Simulation summary

A Zn atom (bonded to 3 O; to 4 O without the defect; 2.51 Å from the defect) at an O vacancy (charge 0; the missing O was bonded to 1 In, 1 Ga and 2 Zn; nearest metals Ga at 1.7 Å, Zn at 2.0 Å, In at 2.4 Å, Zn at 2.5 Å and Ga at 3.2 Å) in amorphous In-Ga-Zn oxide (In:Ga:Zn = 3:2:1) was studied in r²SCAN (remark: not checked against measurements; a learned potential made the glass; with the core hole its sign may differ), where its initial-state Zn 1s binding energy relative to the average for zinc in the defect-free film equals 0.24 eV and its initial-state ΔBE(Zn 1s) vs. the same atom without the defect equals 0.34 eV. Within PBE0-D3(BJ)//ωB97X-D3(BJ), the gas-phase ion-pair formation e⁻ + Mn(EtCp)(OH) → Mn(OH)⁺ + EtCp⁻ + e⁻ (remark: not checked against measurements) is found to have a thermochemical threshold at 0 K of 8.97 eV. Zinc diffusion via vacancies in hexagonal AlTi₂N (space group P6₃/mmc) (replacing aluminum, with an aluminum-site vacancy as its partner) was studied in optB86b-vdW on r2SCAN geometries (remark: the same calculation in r2SCAN missed its lab check), where its extrinsic diffusion activation energy (fixed vacancy concentration) equals 0.74 eV. Within r2SCAN+rVV10, the band of the C-C stretch of CH3 bonded to C (mixed with the C-C stretch of CH2 bonded to C and Si; one mode per cell) at the reacting site after the step Si-H* + Si(nPr)Cl3 → Si-Si(nPr)Cl2* + HCl on Si(100)-(2×1), with one H on each dimer atom (1.2 nm² cell) (remark: the product may have lower forms) is found to have a harm. freq. of 1042 cm^-1 and a harmonic vibrational frequency upon H-to-D isotopic substitution of 857 cm^-1. Sulfur hopping between interstitial positions in sinoite (Si₂N₂O) (path: the lowest for long-range travel along one line, charge 0) was studied in HSE06 (remark: not checked against measurements), where its migration energy equals 0.55 eV. initially clean NiSi(010) (Pnma setting, b the shortest axis) after adsorption of 10.6 O/nm² (1.13 nm^2 surface supercell) was studied in r2SCAN+rVV10 (remark: a rebuilt layer, which a real surface needn't reach; from a provisional projection; the starting surface has a lower form), where its ICOHP before modification, averaged over the intact back bonds between Ni and lifted surface Si bound to 1 added O equals -1.91 eV and its average ICOHP of the intact Si–Ni back bonds after modification for a lifted surface Si atom bonded to 1 added O equals -2.26 eV. Within HSE06, an O vacancy near the interface of SiO2 on Si(001) (0.0 Å into the Si from interface 1, total charge 0, reaction: Si-Si + NH3 → Si-NH2 + H-Si) (remark: one path at one site in one model; the bonds that change differ from those named; may include a change elsewhere in the stack; not checked against measurements) is found to have an energy difference between final and initial states, E_f − Ei of 0.58 eV. Within PBEsol on HSE06 geometries, the Mn(Mg) defect in MgO (charge +1, spin 2, about D4h symmetry, nucleus: Mn with 6 O at 1.98 to 2.17 Å, part of the defect and with the most spin) (remark: not checked against measurements) is found to have a CQ(⁵⁵Mn) of -51.9 MHz. Within r2SCAN+rVV10//rev-vdW-DF2, the reaction H2* → 2 H* on Rh(211) precovered with 2.2 hfac per nm² (1.78 nm² cell, hfac: hexafluoroacetylacetonate) (remark: not checked against measurements; it may split as it lands; the layer rearranges into a lower form than its reference; the search may have missed a lower arrangement of the layer; the slab's lower magnetic state isn't used) is found to have a reaction energy relative to isolated adsorbed species, without coadsorbate interactions of -0.60 eV. Interstitial Co in Zn4SeS3 (space group P-43m) (an ordered alloy, with the pure elements as reservoirs) was studied in r2SCAN with HSE06 band edges (remark: a lower state may be missing; not checked against measurements), where its formation energy (EF = Eg/2) equals 1.81 eV and its equilibrium charge state for a mid-gap Fermi level equals 1 e. Within DD-PBE0 on HSE06 geometries, a nearest-neighbor Zr(Al)–Hf(Al) pair in AlN (charge +1, spin 1/2, about C1 symmetry, nucleus: Al with 4 N at 1.87 to 1.91 Å, 3.09 Å from the atom with the most spin) is found to have a quadrupole coupling constant CQ(²⁷Al) of -3.26 MHz and a Voronoi spin population of the atom of 0.067 electrons. Within harmonic transition-state theory on RPBE//rev-vdW-DF2, the reaction Ru(C6H6)(chd)* + O* → Ru(cyclo[CCHCHCHCHCH])(chd)* + OH* on Ru(10-15) precovered with 5.9 O per nm² (1.69 nm² cell, chd: 1,3-cyclohexadiene) (remark: the layer rearranges into a higher form than its reference, and a lower one may exist; an adsorbate's ring lies on the surface, and has nearly left its metal; the search may have missed a lower arrangement of the layer; may be too fast, as any rise to the separated fragments isn't counted) is found to have a 200 °C forward rate constant per site at unit coverages, log10(k/s⁻¹) of 0.7, a 300 °C forward rate constant per site at unit coverages, log10(k/s⁻¹) of 2.9 and a 400 °C forward rate constant per site at unit coverages, log10(k/s⁻¹) of 4.5. Within r2SCAN-D4/SMD//B3LYP-D4, H₂O₂-mediated Hf–O bond cleavage in Hf(OH)₃–OZr(OH)₃ in water, a cluster model of doped or mixed HfO₂, with the O–O bond of H₂O₂ retained (1 M etchant, 3 more waters treated explicitly, bond from the metal to the incoming group forms first) (remark: this method missed its lab check; the metal has fewer neighbors than in many solids, so may react far more easily than its film; the metal may hold too few waters; ωB97M-V's barriers on metals are below measured ones; forms with a further bridge, which can be much lower, were left out) is found to have a log10 of the Eyring rate constant per bond (s⁻¹) at 25 °C and 1 M etchant of 4.2. Within HISS, an O vacancy with added F near the interface of amorphous Al₂O₃ on β-Ga₂O₃(2̄01) (β-Ga₂O₃, d = 6.0 Å from interface 1) (remark: one site in one model; not checked against measurements) is found to have a passivation reaction energy (negative if exothermic) exchanging atoms with F2 molecules (Fermi level at mid-gap of β-Ga2O3) of -4.28 eV and a passivation reaction energy (negative if exothermic) from HF, releasing 1/2 H2 (Fermi level at mid-gap of β-Ga2O3) of -1.23 eV. Within PBEsol on HSE06 geometries, a nearest-neighbor Hᵢ–Ca(Al) pair in alpha-Al₂O₃ (space group R3̄c) (-1 charge state, S = 1/2, symmetry close to C1) (remark: this charge is never the stable one) is found to have a total aluminum spin population of 0.03 electrons, a total calcium spin population of 0.00 electrons, a total hydrogen spin population of 0.61 electrons and a total oxygen spin population of 0.36 electrons. diffusion of Sn along the Cu(111)–β-Si₃N₄(0001) coincidence boundary (coincidence-site match of 9:1 surface cells, θ = 0°, Si₃N₄ strain -0.3%, -0.3%) was studied in r²SCAN (remark: this method missed its lab check; an idealized interface), where its activation enthalpy of diffusion in the [1̄01] direction, including any defect formation enthalpy equals 1.66 eV and its activation enthalpy of diffusion in the [12̄1] direction, including any defect formation enthalpy equals 1.66 eV. Within r2SCAN on HSE06 geometries, a nearest-neighbor V(O)–Ca(Y) pair in cubic Y₂O₃ (space group Ia3̄) (charge 0, spin 1/2, on the Y site with 6 O at a mean 2.28 Å, about C1 symmetry, nucleus: O with 4 Y at 2.22 to 2.36 Å, 2.22 Å from the atom with the most spin) is found to have a nuclear quadrupole coupling constant of ¹⁷O of 0.90 MHz and a Voronoi spin population of the atom of 0.048 electrons. An O atom (bonded to 4 Zn; 2.62 Å from the defect) at interstitial H (charge +1; as a hydroxyl; nearest metals Zn at 2.4 Å, Zn at 2.4 Å, Zn at 2.5 Å, Zn at 2.6 Å and Zn at 2.8 Å) in amorphous Ga-Zn oxide (Ga:Zn = 1:5) was studied in HSE06 on r2SCAN geometries (remark: such values missed their lab check; a learned potential made the glass; includes a lasting rearrangement of the glass), where its C_Q(¹⁷O) equals 2.37 MHz. Within LAK on r2SCAN geometries, an O atom (bonded to 2 Ga and 1 Zn; to 2 Ga and 2 Zn without the defect; 2.23 Å from the defect) at an O vacancy (charge +2; the missing O was bonded to 1 In and 2 Ga; nearest metals Ga at 2.4 Å, In at 2.5 Å, Ga at 3.4 Å, In at 3.4 Å and Ga at 3.4 Å) in non-crystalline In–Ga–Zn oxide with [In]:[Ga]:[Zn] = 2:3:1 (remark: such values missed their lab check; a learned potential made the glass; includes a lasting rearrangement of the glass; the sign means little, as η is near 1) is found to have a C_Q(¹⁷O) of -4.51 MHz. Within HSE06 on r2SCAN+rVV10 geometries, the polar Pca2₁ phase of Hf₀.₅Zr₀.₅O₂ with 6.25 cat.% Y and H on 3.12% of anion sites (unstressed, disorder represented by a single Hf₁₅Zr₁₅Y₂O₆₂H₂ quasirandom cell) (remark: not checked against measurements) is found to have a computed bandgap energy (counting any defect levels) of 5.7 eV. Within r²SCAN, N trapped at a vacancy of Mo in Mo2C (space group Pbcn) (N next to 5 Mo, host C displaced off the lattice sites) is found to have a closest N-Mo contact of 2.06 Å, a N–vacancy distance (vacancy on the nearest ideal C site) of 0.05 Å and a shortest N–V_Mo distance of 2.1 Å. The reaction N-GaMe2* + N2H4 → N-GaMe(NHNH2)* + CH4 (co-reactant's ligand exchange; following N-H* + GaMe3 → N-GaMe2* + CH4; the grafted Ga is bonded to one N and one NH2 of the surface) on GaN(10-10), with one NH2 on each top Ga and one H on each top N (0.99 nm² cell) was studied in r2SCAN+rVV10 (remark: this method missed its lab check on barriers), where its forward barrier from the adsorbed state equals 1.96 eV, its E(TS) − E(separated reactants) equals 1.29 eV, its reverse activation energy relative to the adsorbed products equals 2.31 eV and its overall barrier height including desorption, max(Ej − Ei) over all states i and later states j equals 1.96 eV. Within PBEsol on r2SCAN+rVV10 geometries, the TaC/Zn₀.₆₇Mg₀.₃₃O/TaC stack in short circuit ((0001)-oriented wurtzite film, Ta-terminated (111) electrodes) (thickness: 8 cation planes, alloy ordering: zigzag chains of the minority cation, electrodes: B1 TaC strained to the film, domain state: single) (remark: not checked against measurements; an interface reacted; a band edge is near the Fermi level in r2SCAN+rVV10, so carriers may spill into the film) is found to have a normal component of the electric field within the film (negative if directed against the polarisation) of -1.2 MV/cm. Within RPBE ΔSCF on r2SCAN+rVV10 geometries, an N atom (bonded to 2 H and C, and to Al of the surface) of intact adsorbed EtNH2 on bare, unpassivated (110) NiAl (at a coverage of 1.08/nm²) (remark: its lab check passed, but had no case like this) is found to have an EB(N 1s) (EF = 0, calibrated to one experimental line) of 400.24 eV.